Simulation summary

Hf3TiC4 [P4/mmm]
functional: r2SCAN+SOC
density of electronic states g(E) within roughly 0.2 eV on either side of the Fermi level: 0.122 states/eV per atom

Zr₂InC MAX phase [P6₃/mmc, No. 194], (0001)-plane biaxial strain: +3%
functional: vdW-DF-cx
density of electronic states g(E) within roughly 0.2 eV on either side of the Fermi level: 0.308 states/eV per atom

hexagonal CuSe [P6₃/mmc, No. 194], NiAs-type starting geometry
functional: DFT (PBE)
density of electronic states g(E) within roughly 0.2 eV on either side of the Fermi level: 0.643 states/eV per atom
Fermi velocity averaged over the Fermi surface: 5.367 10⁵ m/s
ΔE relative to P63/mmc: 70.60 meV atom⁻¹

rhombohedral LaNiO₃
functional: revPBE
density of electronic states g(E) within roughly 0.2 eV on either side of the Fermi level: 0.433 states/eV per atom

tetragonal CuBiOTe [P4/nmm, No. 129], (100)-plane biaxial strain: +2%
functional: DFT (PBEsol)
remark: doubtful
density of electronic states g(E) within roughly 0.2 eV on either side of the Fermi level: 0.114 states/eV per atom

hexagonal WN [P6₃/mmc, No. 194]
functional: DFT (PBE)
density of electronic states g(E) within roughly 0.2 eV on either side of the Fermi level: 0.319 states/eV per atom

TiHf [Pmm2], on the lattice of TiNb
functional: r2SCAN meta-GGA
density of electronic states g(E) within roughly 0.2 eV on either side of the Fermi level: 0.889 states/eV per atom

MoTe₂, 2D sheet
functional: DFT (PBEsol)
density of electronic states g(E) within roughly 0.2 eV on either side of the Fermi level: 0.249 states/eV per atom